Calculated properties

At the DFT-PBE level, wurtzite InSb (+2% biaxial strain in the (10-10) plane, other dimensions held) shows a lowest optical phonon at the zone centre (negative if imaginary) of 31.95 cm⁻¹.

At the DFT-PBEsol level, ordered Mg0.5Cd0.5S0.5Se0.5 in Pmm2, #25 (+0.5% uniaxial strain along [010]) shows a volume of 25.4 Å³ per atom.

According to DFT-PBEsol, Ge3N4 in P31c (-1.5% biaxial strain in the (11-20) plane) has a lattice constant a of 8.162 Å, a lattice constant c of 5.862 Å, a density of 5.309 g/cm³, a mean distance to the nearest neighbour of 1.824 Å, a shortest distance from N to its first shell of neighbours of 1.814 Å and a longest distance from N to its first shell of neighbours of 1.850 Å. In experiments on unstrained Ge3N4 (α, P31c), a = 8.196, c = 5.93 Å and the density is 5.25 g/cm³.

At the HSE06@PBE level, wurtzite AlSb shows a calculated band gap of 1.60 eV. As measured, AlSb (zincblende, F-43m) has a band gap of 1.62 eV.

At the DFT-PBEsol level, δ-AuSn in P63/mmc, #194 shows a lowest optical phonon at the zone centre (negative if imaginary) of 53.75 cm⁻¹.

According to r2SCAN+D3(BJ), NbW3Se8 in Pmm2, #25 has a volume of 20.8 Å³ per atom.

According to DFT-PBEsol, HfSn2O6 in I4/mmm has a lattice constant a of 3.585 Å, a lattice constant c of 15.21 Å, a density of 8.701 g/cm³ and a mean distance to the nearest neighbour of 2.192 Å.

At the DFT-r2SCAN level, W2MoN3 in Imm2, #44 (-1.2% biaxial strain in the (001) plane) shows a lattice constant a of 2.826 Å, a lattice constant b of 17.07 Å, a lattice constant c of 5.005 Å, a density of 13.91 g/cm³, a mean distance to the nearest neighbour of 2.155 Å and a shortest distance from W to its first shell of neighbours of 2.146 Å.

According to DFT (LDA), Ga2AlN3 in P3m1, #156 has a volume of 10.8 Å³ per atom.

According to PET-MAD-S 1.6 (machine-learned potential), NbW4MoC6 in P-6m2, #187 (-1% biaxial strain in the (0001) plane) has a volume of 10.5 Å³ per atom.

According to PET-OMAD-S (machine-learned potential), SrFCl in F-43m, #216 has a lowest optical phonon at the zone centre (negative if imaginary) of 107.0 cm⁻¹.

According to HSEsol, SrSbFeMnO6 in R3, #146 has a calculated band gap of 1.93 eV.